Calculated properties

Ni₉Ti₂Si [P4/mmm] by r2SCAN => Bader volume averaged over Ti sites 8.8 Å³, Bader volume averaged over Ni sites 11.6 Å³, Bader volume averaged over Si sites 11.0 Å³